First-principles data

compound & symmetry & case & method & remark & result \\
\hline
Al3Zr & I4/mmm & free-standing 1.36 nm diameter [110] nanowire, D023 structure, 48 atoms per repeat, as Al36Zr12 & RPBE on rescaled r2SCAN geometries & functionals differ widely on its moments; its moments gain little, and may vanish with more k-points & maximum atomic magnetic moment 0.13 Bohr magnetons; lowest site magnetic moment (largest moment taken as positive) -0.03 Bohr magnetons; sum of local magnetic moments per 48-atom cell 0.44 Bohr magnetons \\
the reaction WO2Cl2* → WO2Cl* + Cl* on Si-terminated tetragonal WSi2(112) precovered with 12.9 O per nm² & - & 1.24 nm² cell & harmonic transition-state theory on r2SCAN+rVV10//rev-vdW-DF2 & the same calculation in rev-vdW-DF2 missed its lab check on clean surfaces' barriers; the surface itself rearranges; may include a further rebuilding of the surface; any barrier to entering the layer is left out & log10 of the reactive sticking coefficient at 300 °C, neglecting site blocking by the layer -3.8 \\
wurtzite AlN & P63mc & Cr on Al's site, net spin 3 μB at charge 0 and 4 μB at charge -1 & DD-r2SCAN & - & ΔQ in the one-dimensional configuration coordinate diagram (0/-1) 1.08 amu^½ Å; largest atomic displacement between the 0 and -1 charge states 0.13 Å \\
gas-phase ligand exchange MoHCp(CO)3 + SiH2Cl2 → MoCpCl(CO)3 + SiH3Cl & - & - & transition-state theory with Eckart tunneling on PW6B95-D3(BJ)//ωB97X-D3(BJ) & not checked against measurements; part of the path wasn't followed, so the barrier may be higher & log10 k$_{HPL}$ at 100 °C (k in cm³/molecule/s) -35.5; log10 k$_{HPL}$ at 200 °C (k in cm³/molecule/s) -31.2; log10 k$_{HPL}$ at 300 °C (k in cm³/molecule/s) -28.4; log10 k$_{HPL}$ at 400 °C (k in cm³/molecule/s) -26.3 \\
Wulff shape of brookite (Pbca) TiO2 & - & long axis a, with water at a chemical potential of -1.0 eV from a free molecule's energy at 0 K, built from the faces (001), (010), (100), (111), (210) & r2SCAN+rVV10 & not checked against measurements & area percentage of (210) facets 40 %; area percentage of (111) facets 50 %; area percentage of (001) facets 6 %; area percentage of (010) facets 4 %; area percentage of (100) facets 0.0 % \\
AlP (F-43m) with Si on 1.56% of the P sites (3.8×10²⁰ cm⁻³) & - & periodic array of neutral dopants, at the undoped r2SCAN lattice, site symmetry -43m, no spin-orbit coupling & LAK on r2SCAN geometries & not checked against measurements; another form is close in energy, and other methods may prefer it; its carriers are neither clearly free nor bound; the valence band edge is ill-defined & dopant-induced shift ΔE of the lowest-lying sublevel of the majority-spin valence-band edge -0.143 eV; spectral weight of the lowest component of the split valence band maximum in the majority-spin channel 44 %; change in energy with doping of the next-to-lowest level split from the top of the valence band, for majority spin 0.182 eV; majority-spin spectral weight of the second-lowest level of the split valence band edge 54 % \\
Sc_Ta in Al$_3$Ta(110) (Al-terminated, site depth 4.0 Å) & - & - & rev-vdW-DF2 & - & height h of Sc above the top atoms of the bare surface -3.93 Å; Δr(Sc) relative to the lattice site 0.04 Å; distance from the scandium atom to its nearest aluminum neighbor 2.74 Å; Bader charge on Sc 1.07 e; max. host atom displacement 0.12 Å \\
4H-SiC & - & Mg–Ga complex (Mg$_\text{Si}$–Ga$_\text{Si}$), 4H polytype, charge 0, spin 3/2, on the hexagonal site of Si and the quasi-cubic site of Si, about Cs symmetry, nucleus: C with 2 Si at 1.82 Å, 1 Ga at 1.99 Å and 1 Mg at 2.08 Å, with the most spin & HSE06 hybrid DFT & - & ¹³C hyperfine A-tensor eigenvalue closest to zero -1.60 MHz; middle principal component of the carbon-13 HFC tensor (ordered by magnitude) -2.73 MHz; ¹³C hyperfine tensor eigenvalue with the largest absolute value 46.8 MHz; core-polarization correction to the ¹³C Fermi-contact hyperfine coupling -20.6 MHz \\
substitutional Cl (for Ni) at the NiAl/wurtzite-AlN (110)/(000$\bar{1}$) coincidence interface, AlN N-terminated & - & one solute atom per 0.93 nm², matched at 8:11 surface cells, rotated by 12.4°, AlN strained by 3.7% and -2.7% & r2SCAN meta-GGA & not checked against measurements; an idealized interface, with no sites tried inside the AlN; a lower, rearranged form isn't counted; the conductor would break within itself first & energy to move a solute from a substitutional site in bulk NiAl to the NiAl fracture surface (negative if bound) -5.58 eV \\
GaN(10-10), with one F on each top Ga and one H on each top N & - & Cl atom (in Cl4Hf; bonded to Hf, and to Ga of the surface; accepting an H bond from N) of reacted HfCl4 (turned into Cl4FHf (with F from the slab, on F and Ga)), coverage 1.01 per nm² & r2SCAN ΔSCF on r2SCAN+rVV10 geometries & its lab check passed, but had no case like this; other products may be lower & Cl 2p3/2 core ionization energy (relative to the vacuum level of the surface with no adsorbate, calibrated using one experimental peak) 205.36 eV \\
Si(100)-(2×1), with one H on each dimer atom & - & reaction Si-H* + PCl3 → Si-PCl2* + HCl (ligand exchange on a hydrogen-ended surface), 1.18 nm² cell & r2SCAN+rVV10 & - & μ$_z$(TS) − μ$_z$(initial surface) per cell with z pointing out of the surface -0.46 e Å; Hirshfeld net atomic charge of the reacting silicon in the activated complex 0.03 e; Hirshfeld net atomic charge of the reacting hydrogen in the activated complex -0.04 e; Hirshfeld net atomic charge of the reacting phosphorus in the activated complex 0.27 e; Hirshfeld net atomic charge of the reacting chlorine in the activated complex -0.22 e; outward dipole moment change Δμ per cell after the reaction step, relative to the surface before it, excluding any gas-phase product -0.18 e Å \\
the reaction AlH2* + NiCl2* → AlH2Cl* + NiCl* on Al-terminated NiAl(100) & - & - & RPBE//rev-vdW-DF2 & this method puts whole depositions too far uphill & reaction energy at infinite separation of the adsorbed species -0.10 eV \\
otherwise clean A-face GaAs(111) in the 2×2 reconstruction & - & reaction AsH2C(CH3)3(g) + Cl* → AsHC(CH3)3* + HCl(g) (exchange with a surface group; the molecule's H atom bonds to the surface group's Cl atom, and the rest of the molecule stays on the surface) at a surface Ga atom, a neighbouring As bears H, 1.66 nm² cell & r2SCAN+rVV10 & not checked against measurements; the barrier may be largely the molecule's release from another site & activation barrier relative to the adsorbed state 1.64 eV; transition-state energy relative to the separated reactants 0.64 eV; reverse barrier height with respect to the products in their adsorbed state 0.03 eV; energetic span δE, max(E$_j$ − E$_i$) with state j after state i, desorption included 1.87 eV \\
gaseous Se(NH2)(OtBu) & - & name: amido(tert-butoxo)selenium & G0W0@ωB97X-D3(BJ)//ωB97X-D3(BJ) & - & binding energy of the occupied level numbered 1 from the HOMO, degenerate sets counted once 8.5 eV; binding energy of the occupied level numbered 2 from the HOMO, degenerate sets counted once 10.0 eV; binding energy of the occupied level numbered 3 from the HOMO, degenerate sets counted once 10.5 eV; binding energy of the occupied level numbered 4 from the HOMO, degenerate sets counted once 11.7 eV; binding energy of the occupied level numbered 5 from the HOMO, degenerate sets counted once 12.5 eV; binding energy of the occupied level numbered 6 from the HOMO, degenerate sets counted once 12.8 eV \\
oxygen vacancy in amorphous indium–aluminum oxide (In:Al atomic ratio 2:1) & - & mean over sites & r2SCAN + transition-state theory & a learned potential made the glass; not checked against measurements; leaves out hops that are too fast for the theory, which lowers the mean & log10 of the vacancy hop rate (s⁻¹), lowest-barrier hop, charge state +2, 400 °C 8.9 \\
interstitial H near the interface of orthorhombic Hf0.5Zr0.5O2(100) on amorphous SiO2 & - & 1.8 Å into the amorphous SiO2 from interface 1, bonded to 1 O at charge +1, bonded to 1 Si at charge -1, Fermi level at the VBM of orthorhombic Hf0.5Zr0.5O2, against H2 molecules & HSE06 hybrid DFT & one site in one model; its depth differs with its charge; not checked against measurements & formation energy for a defect charge of +1 -3.84 eV; formation energy for a defect charge of -1 4.34 eV \\
pre-reactive complex for the protonolysis reaction HfCl$_2$F$_2$ + HF → HfClF$_3$ + HCl in the gas phase & - & singlet & ωB97X-D3(BJ) & - & d(H–Cl) for the bond formed by the reaction 2.31 Å; hydrogen-chlorine bond order from Mayer analysis for the bond that the reaction forms 0.07 \\
initially bare α-Al2O3(0001), after replacing 10.2 O per nm² by S & - & reaction O(surface) + H2S(g) → S(surface) + H2O(g), 1.37 nm² cell & r2SCAN+rVV10 & not checked against measurements; a rebuilt layer, which a real surface needn't reach & average ΔE of reaction over the coverage range from zero to the present coverage 0.84 eV; mean energy change of the reaction on going from 7.3 nm⁻² to this coverage 1.18 eV \\
bare InAs(001)-β2(2×4) & - & reaction H2O(g) → OH* + H* (dissociative adsorption) at the two atoms of one dimer (bare As and bare As), the dimer is a top one, 2.96 nm² cell & HSE06-D3(BJ)//r2SCAN+rVV10 & not checked against measurements & E$_{rxn}$ (product vs. separated reactants) 1.35 eV \\
palladium silicide Pd$_2$Si & No. 189 & Ge solute, rich limits set by the pure elements or spontaneous vacancies, ignoring other compounds & RPBE on r2SCAN geometries & the same calculation in r2SCAN missed its lab check; this route is in doubt & activation energy for Pd-vacancy-mediated diffusion at equilibrium under Pd-rich conditions, referenced to the most stable site 5.33 eV; equilibrium activation energy Q for diffusion via Pd vacancies in the Si-rich limit, measured from its lowest-energy site 1.48 eV \\
AlI$_3$ on Al/Co-terminated CoAl(110) with 3.3 preadsorbed PF$_3$ per nm² & - & 0.91 nm² cell & rev-vdW-DF2 & an adsorbed state may be short-lived & net atoms-in-molecules (AIM) charge of the adsorbate 0.25 e; adsorption-induced work function shift Δφ -0.02 eV; top harmonic vibrational frequency of the adsorbed species 386 cm-1 \\
tetragonal-phase (P4mm) BaTiO$_3$ (001) capacitor with a SrO-ended SrRuO$_3$(001) lower electrode and a Pd(001) upper electrode, shorted & - & 17 cation planes thick, ending in TiO2, cubic perovskite SrRuO3 and fcc Pd strained to fit the film, abrupt single-domain model, polarized away from the top interface, planes counted from the interface that the polarization points away from & r2SCAN+rVV10 & not checked against measurements & out-of-plane polar off-centering of cations relative to anions in cation plane 13 0.13 Å; out-of-plane polar off-centering of cations relative to anions in cation plane 14 0.11 Å; out-of-plane polar off-centering of cations relative to anions in cation plane 15 0.13 Å; out-of-plane polar off-centering of cations relative to anions in cation plane 16 0.12 Å; out-of-plane polar off-centering of cations relative to anions in cation plane 17 0.09 Å \\
interstitial H in the near-interface region of the Al$_2$O$_3$/In-terminated InP(001) system & - & 4.4 Å into the amorphous Al2O3 from interface 1, the upper cation-terminated (001) face of InP against Al2O3, bonded to 1 O at charge +1, bonded to 2 Al at charge -1, Fermi level at the VBM of InP, against H2 molecules & HISS & one site in one model; its depth differs with its charge; not checked against measurements & formation energy for a defect charge of +1 -2.31 eV \\
otherwise clean Ge(001)-2×1 & - & reaction SiH2CH3* → SiH(CH3)* + H* (decomposition of an adsorbed fragment; the group's H moves to a surface Ge atom that is bonded to its site, and its Si atom bonds to a surface Ge atom that is bonded to its site) at neighbouring atoms of two dimers in one row (Ge-SiH2CH3 and Ge-H), 2.56 nm² cell & HSE06-D3(BJ)//r2SCAN+rVV10 & r2SCAN+rVV10 missed its lab check on barriers; a state with two lone dangling bonds may have a lower, spin-polarized form; the reference surface relaxed to a lower form & forward reaction barrier, E$_a$,fwd 0.61 eV; reverse reaction barrier 0.42 eV \\